Computed values

Crystal; Case; Theory; Effective CN of O; Mean O bond length [Å]
lanthanum-doped Hf0.5Zr0.5O2 in the polar Pca2_1 phase, La on 6.25% of cation sites with compensating V_O on 1.56% of O sites; (001) film, +3% biaxial strain, one Hf15Zr15La2O63 SQS; r²SCAN+rVV10; 3.1; 2.150